Q: What does r²SCAN give for BaTa2O6 in P-31m?
A: The κL along the highest-κ direction at 300 K (r2SCAN, BTE) is 3.91 W m-1 K-1.

Q: What does r²SCAN give for AlRb3O3 in C2/m?
A: The κL along the highest-κ direction at 300 K (r2SCAN, BTE) is 1.38 W m-1 K-1.

Task: estimate the r²SCAN result for barium tritelluride (BaTe3) in P-421m.
Answer: κL along the highest-κ direction at 300 K (r2SCAN, BTE) 0.69 W m-1 K-1 and r2SCAN isotope effect P = (κ_pure − κ_nat)/κ_nat on the lattice thermal conductivity at 300 K 0.5 %

Task: estimate the r²SCAN result for AlGeO3 in P-31m.
Answer: κL along the highest-κ direction at 300 K (r2SCAN, BTE) 50.61 W m-1 K-1

Task: estimate the r²SCAN result for MgRb2SiTe4 in I-42m.
Answer: κL along the highest-κ direction at 300 K (r2SCAN, BTE) 1.52 W m-1 K-1

Task: estimate the r2SCAN+rVV10 result for Zn3Rb2SiP4 in Ibam (temperature: 300).
Answer: κL along the highest-κ direction at 300 K (r2SCAN, BTE) 3.21 W m-1 K-1, isotropic average of the lattice thermal conductivity tensor at 300 K without isotopic disorder (phonon Boltzmann equation, r2SCAN meta-GGA) 2.58 W m-1 K-1, Γ_4ph/Γ_total of heat-carrying phonons at 300 K (r2SCAN, BTE) 10.8 %, thermal-conductivity-weighted median phonon mean free path at 300 K from r2SCAN BTE calculations 30.0 nm, a-axis lattice thermal conductivity at 300 K (r2SCAN, phonon BTE) 3.21 W m-1 K-1 and lattice thermal conductivity along the b axis at 300 K (BTE, r2SCAN) 2.89 W m-1 K-1

Q: What does r2SCAN+rVV10 give for Cd2MgSe2S in Cmc21?
A: The κL along the highest-κ direction at 300 K (r2SCAN, BTE) is 4.45 W m-1 K-1.

Q: What does r²SCAN give for AuZnRbS2 in Cccm (temperature: 300)?
A: The κL along the highest-κ direction at 300 K (r2SCAN, BTE) is 1.15 W m-1 K-1, the isotropic average of the lattice thermal conductivity tensor at 300 K without isotopic disorder (phonon Boltzmann equation, r2SCAN meta-GGA) is 0.84 W m-1 K-1, the Γ_4ph/Γ_total of heat-carrying phonons at 300 K (r2SCAN, BTE) is 20.6 %, the thermal-conductivity-weighted median phonon mean free path at 300 K from r2SCAN BTE calculations is 4.2 nm, the a-axis lattice thermal conductivity at 300 K (r2SCAN, phonon BTE) is 0.99 W m-1 K-1 and the lattice thermal conductivity along the b axis at 300 K (BTE, r2SCAN) is 0.36 W m-1 K-1.

Q: What does r2SCAN+rVV10 give for Be4Te3Se in P-43m (temperature: 300)?
A: The κL along the highest-κ direction at 300 K (r2SCAN, BTE) is 43.63 W m-1 K-1, the isotropic average of the lattice thermal conductivity tensor at 300 K without isotopic disorder (phonon Boltzmann equation, r2SCAN meta-GGA) is 60.61 W m-1 K-1, the Γ_4ph/Γ_total of heat-carrying phonons at 300 K (r2SCAN, BTE) is 6.0 %, the thermal-conductivity-weighted median phonon mean free path at 300 K from r2SCAN BTE calculations is 142.2 nm, the a-axis lattice thermal conductivity at 300 K (r2SCAN, phonon BTE) is 43.63 W m-1 K-1 and the lattice thermal conductivity along the b axis at 300 K (BTE, r2SCAN) is 43.63 W m-1 K-1.

Task: estimate the r²SCAN result for calcium ferrite-type magnesium aluminate.
Answer: κL along the highest-κ direction at 300 K (r2SCAN, BTE) 16.11 W m-1 K-1

Task: estimate the r2SCAN+rVV10 result for ScInS3 in Cmc21.
Answer: κL along the highest-κ direction at 300 K (r2SCAN, BTE) 8.29 W m-1 K-1

Task: estimate the r²SCAN result for BaLiP in P63/mmc.
Answer: κL along the highest-κ direction at 300 K (r2SCAN, BTE) 3.15 W m-1 K-1

Q: What does r²SCAN give for magnesium germanium phosphide (MgGeP2) in I-42d?
A: The κL along the highest-κ direction at 300 K (r2SCAN, BTE) is 25.80 W m-1 K-1 and the r2SCAN isotope effect P = (κ_pure − κ_nat)/κ_nat on the lattice thermal conductivity at 300 K is 5.63 %.

Task: estimate the r2SCAN+rVV10 result for chalcopyrite magnesium silicon arsenide.
Answer: κL along the highest-κ direction at 300 K (r2SCAN, BTE) 19.88 W m-1 K-1 and increase in lattice thermal conductivity on isotopic purification at 300 K (dispersion-corrected r2SCAN) 1.1 %

Task: estimate the r²SCAN result for Mn4CdSe8 in F-43m (temperature: 300) (remark: without scattering by electrons or spins; metallic, and in good metals electrons carry most of the heat; the lattice part leaves out scattering by electrons, so may be too high).
Answer: κL along the highest-κ direction at 300 K (r2SCAN, BTE) 2.63 W m-1 K-1, isotropic average of the lattice thermal conductivity tensor at 300 K without isotopic disorder (phonon Boltzmann equation, r2SCAN meta-GGA) 2.65 W m-1 K-1, a-axis lattice thermal conductivity at 300 K (r2SCAN, phonon BTE) 2.63 W m-1 K-1, lattice thermal conductivity along the b axis at 300 K (BTE, r2SCAN) 2.63 W m-1 K-1 and c-axis lattice thermal conductivity at 300 K from the Boltzmann transport equation with r2SCAN 2.63 W m-1 K-1

Q: What does r²SCAN give for CdRb2O2 in Pbcn?
A: The κL along the highest-κ direction at 300 K (r2SCAN, BTE) is 1.59 W m-1 K-1.

Task: estimate the r²SCAN result for CdCaSeS in P3m1.
Answer: κL along the highest-κ direction at 300 K (r2SCAN, BTE) 4.30 W m-1 K-1

Task: estimate the r²SCAN result for BaGeTeO6 in P312.
Answer: κL along the highest-κ direction at 300 K (r2SCAN, BTE) 10.01 W m-1 K-1

Q: What does r²SCAN give for strontium orthoplumbate (Sr2PbO4) in Pbam?
A: The κL along the highest-κ direction at 300 K (r2SCAN, BTE) is 8.86 W m-1 K-1.

Q: What does r2SCAN+rVV10 give for CuHg2AlTe4 in I-4 (temperature: 300)?
A: The κL along the highest-κ direction at 300 K (r2SCAN, BTE) is 1.25 W m-1 K-1, the isotropic average of the lattice thermal conductivity tensor at 300 K without isotopic disorder (phonon Boltzmann equation, r2SCAN meta-GGA) is 1.17 W m-1 K-1, the Γ_4ph/Γ_total of heat-carrying phonons at 300 K (r2SCAN, BTE) is 27.1 %, the thermal-conductivity-weighted median phonon mean free path at 300 K from r2SCAN BTE calculations is 98.5 nm, the a-axis lattice thermal conductivity at 300 K (r2SCAN, phonon BTE) is 1.12 W m-1 K-1 and the lattice thermal conductivity along the b axis at 300 K (BTE, r2SCAN) is 1.12 W m-1 K-1.

Q: What does r2SCAN+rVV10 give for SnCdAg2Te3S in Cm?
A: The κL along the highest-κ direction at 300 K (r2SCAN, BTE) is 0.78 W m-1 K-1.

Q: What does r2SCAN+rVV10 give for ZnMg3Se4 in Pmn21 (temperature: 300)?
A: The κL along the highest-κ direction at 300 K (r2SCAN, BTE) is 12.29 W m-1 K-1, the isotropic average of the lattice thermal conductivity tensor at 300 K without isotopic disorder (phonon Boltzmann equation, r2SCAN meta-GGA) is 12.57 W m-1 K-1, the Γ_4ph/Γ_total of heat-carrying phonons at 300 K (r2SCAN, BTE) is 16.1 %, the thermal-conductivity-weighted median phonon mean free path at 300 K from r2SCAN BTE calculations is 114.4 nm, the a-axis lattice thermal conductivity at 300 K (r2SCAN, phonon BTE) is 11.92 W m-1 K-1 and the lattice thermal conductivity along the b axis at 300 K (BTE, r2SCAN) is 11.52 W m-1 K-1.

Q: What does r2SCAN+rVV10 give for HfSe3 in P21/m?
A: The κL along the highest-κ direction at 300 K (r2SCAN, BTE) is 8.01 W m-1 K-1 and the increase in lattice thermal conductivity on isotopic purification at 300 K (dispersion-corrected r2SCAN) is 1.26 %.

Task: estimate the r2SCAN+rVV10 result for Ge3Te4 in C2/m (temperature: 300) (remark: without scattering by electrons; metallic, and in good metals electrons carry most of the heat; the lattice part leaves out scattering by electrons, so may be too high).
Answer: κL along the highest-κ direction at 300 K (r2SCAN, BTE) 2.10 W m-1 K-1, isotropic average of the lattice thermal conductivity tensor at 300 K without isotopic disorder (phonon Boltzmann equation, r2SCAN meta-GGA) 1.34 W m-1 K-1, a-axis lattice thermal conductivity at 300 K (r2SCAN, phonon BTE) 0.74 W m-1 K-1, lattice thermal conductivity along the b axis at 300 K (BTE, r2SCAN) 2.10 W m-1 K-1 and c-axis lattice thermal conductivity at 300 K from the Boltzmann transport equation with r2SCAN 1.31 W m-1 K-1